Simulation summary

rVV10 run on hexagonal tungsten molybdenum tin sulfide (WMo2SnS8) [P-6m2], Se_S defect (site 1 of 4), 1 in 24 finished: density of states N(E) averaged over approximately E_F ± 0.4 eV = 0.085 states/eV per atom
GAM run on rhombohedral Ti2GeN [R-3m], neutral V_Ge defect, 28-atom cell finished: density of states N(E) averaged over approximately E_F ± 0.4 eV = 0.684 states/eV per atom
HSE06 run on trigonal titanium niobium aluminum carbide (TiNb5Al2C4) [P3m1], Zr_Nb defect (site 2 of 5), 1 in 20 (remark: doubtful: the cell isn't fully relaxed) finished: density of states N(E) averaged over approximately E_F ± 0.4 eV = 0.261 states/eV per atom
r2SCAN+SOC run on orthorhombic Sc-Ag-Al compound Sc4AgAl3 [Pmmm], La_Sc defect (next to 8 Al), 1 in 16 finished: density of states N(E) averaged over approximately E_F ± 0.4 eV = 0.633 states/eV per atom
PBEsol run on tetragonal Pd2CaGeSi [I4mm], Al_Si defect, 1 in 5 finished: density of states N(E) averaged over approximately E_F ± 0.4 eV = 0.515 states/eV per atom
mBEEF run on orthorhombic Ag-Ga-Al compound Ag3GaAl2 [Pmmn], neutral V_Al defect, 24-atom cell finished: density of states N(E) averaged over approximately E_F ± 0.4 eV = 0.278 states/eV per atom
v2-sregTM run on hexagonal Sr-Ca-Al-Sn compound Sr3Ca2Al5Sn [P-6m2], neutral V_Sr defect (5-fold site), 33-atom cell finished: density of states N(E) averaged over approximately E_F ± 0.4 eV = 0.474 states/eV per atom
BEEF-vdW run on hexagonal Hf-Ru-Al compound Hf2RuAl3 [P6_3/mmc] finished: density of states N(E) averaged over approximately E_F ± 0.4 eV = 0.763 states/eV per atom
HSE12s run on orthorhombic Mg-Zn compound Mg5Zn [Pmmm], Cd_Zn defect, 1 in 12 finished: density of states N(E) averaged over approximately E_F ± 0.4 eV = 0.348 states/eV per atom
r²SCAN run on Ca2BiAs [P4/mmm] finished: density of states N(E) averaged over approximately E_F ± 0.4 eV = 0.394 states/eV per atom
WC run on Sc6Te2Se [C2/m] finished: density of states N(E) averaged over approximately E_F ± 0.4 eV = 0.902 states/eV per atom
HSE06 run on tetragonal Ru-Ni-Al compound RuNi3Al4 [P4/mmm], Cu_Ni defect (next to 8 Al and 6 Ni), 1 in 12 finished: density of states N(E) averaged over approximately E_F ± 0.4 eV = 0.317 states/eV per atom
AM05 run on tetragonal Mn-Au-Al compound MnAu5Al [P4/mmm] finished: density of states N(E) averaged over approximately E_F ± 0.4 eV = 0.371 states/eV per atom, largest local spin magnetic moment μ_spin = 4.308 μ_B
r²SCAN run on monoclinic Cu2GeTe3 [Cm], Co_Cu defect, 1 in 10 finished: density of states N(E) averaged over approximately E_F ± 0.4 eV = 0.205 states/eV per atom, spin polarization around the Fermi energy = -3.42 %, total magnetization of the cell = 2.029 μ_B, largest local spin magnetic moment μ_spin = 1.929 μ_B
PBEsol run on monoclinic Ca-Ag-Cd-Ga compound Ca9Ag18Cd2Ga16 [C2/m], far pair finished: density of states N(E) averaged over approximately E_F ± 0.4 eV = 0.475 states/eV per atom, energy change ΔE on forming the pair from isolated defects = -0.030 eV
HSE06 run on tetragonal ordered IrIn0.5Ga0.5 [P4/mmm], Al_Ga defect, 1 in 8 finished: density of states N(E) averaged over approximately E_F ± 0.4 eV = 0.251 states/eV per atom
r²SCAN run on tetragonal Ir2BaBP [I4mm], Ga_B defect, 1 in 5 finished: density of states N(E) averaged over approximately E_F ± 0.4 eV = 0.257 states/eV per atom
PBEsol run on cubic FeSrO3, In_Fe defect, 1 in 7 finished: density of states N(E) averaged over approximately E_F ± 0.4 eV = 0.227 states/eV per atom, spin polarization around the Fermi energy = -32.82 %, total magnetization of the cell = 20.02 μ_B, largest local spin magnetic moment μ_spin = 2.577 μ_B
r2SCAN+D4 run on monoclinic SiC [Cm] finished: density of states N(E) averaged over approximately E_F ± 0.4 eV = 0.071 states/eV per atom
PBEsol run on TaMo6 [R-3], Pb substituting for Ta, 1 in 5 finished: density of states N(E) averaged over approximately E_F ± 0.4 eV = 0.603 states/eV per atom
r2SCAN+SOC run on tetragonal calcium copper silicide (CaCu6Si2) [P4/mmm] finished: density of states N(E) averaged over approximately E_F ± 0.4 eV = 0.276 states/eV per atom
MS-B86bl run on tetragonal yttrium rhodium phosphide (Y2Rh5P2) [P4/mmm], neutral V_Rh defect (14-fold site), 36-atom cell finished: density of states N(E) averaged over approximately E_F ± 0.4 eV = 0.407 states/eV per atom
MS-PBEl run on tetragonal strontium aluminum silicide (SrAl3Si) [I4mm], Ge_Si defect, 1 in 5 finished: density of states N(E) averaged over approximately E_F ± 0.4 eV = 0.372 states/eV per atom
r2SCAN+SOC run on cubic Sc-Ru-Ni-Zn compound ScRuNiZn [F-43m], Hf_Sc defect, 1 in 8 finished: density of states N(E) averaged over approximately E_F ± 0.4 eV = 0.601 states/eV per atom
LDA run on tetragonal lanthanum platinum hafnium germanide (La2Pt3HfGe4) [P-4m2] finished: density of states N(E) averaged over approximately E_F ± 0.4 eV = 0.399 states/eV per atom
r²SCAN run on BaSr2InO [P4/mmm] finished: density of states N(E) averaged over approximately E_F ± 0.4 eV = 0.645 states/eV per atom
PBEsol run on Zr3Ti4As4 [Immm], neutral Zr interstitial, 33-atom cell finished: density of states N(E) averaged over approximately E_F ± 0.4 eV = 0.608 states/eV per atom
r²SCAN run on cubic Sc3SiC [Pm-3m], neutral Si_C defect, 35-atom cell finished: density of states N(E) averaged over approximately E_F ± 0.4 eV = 0.418 states/eV per atom
r²SCAN run on monoclinic hafnium cobalt nickel silicide (Hf3Co2Ni4Si6) [C2/m], neutral V_Si defect (site 3 of 3), 45-atom cell finished: density of states N(E) averaged over approximately E_F ± 0.4 eV = 0.440 states/eV per atom, spin polarization around the Fermi energy = -2.26 %, total magnetization of the cell = 8.82 μ_B, largest local spin magnetic moment μ_spin = 1.121 μ_B
r²SCAN run on orthorhombic Sc-Zn-Sn compound ScZnSn [Pnma], neutral Zn_Sn defect, 24-atom cell finished: density of states N(E) averaged over approximately E_F ± 0.4 eV = 0.507 states/eV per atom
HISS run on rhombohedral Pt-Cu-In compound Pt2CuIn4 [R-3m], Ag_Pt defect, 1 in 8 finished: density of states N(E) averaged over approximately E_F ± 0.4 eV = 0.362 states/eV per atom
PBEsol run on tetragonal hafnium titanium nitride (HfTi5N6) [P4/mmm], neutral V_N defect (site 3 of 4), 48-atom cell finished: density of states N(E) averaged over approximately E_F ± 0.4 eV = 0.419 states/eV per atom